Calculated properties

Calculations on H at the Σ3 (112)[1-10] symmetric tilt grain boundary in fcc Rh (1.41 solute atoms per nm²) with RPBE (remark: the same calculation in r2SCAN missed its lab check) yield a segregation energy from its most stable site in bulk Rh (negative if bound) (most stable site) of -0.22 eV.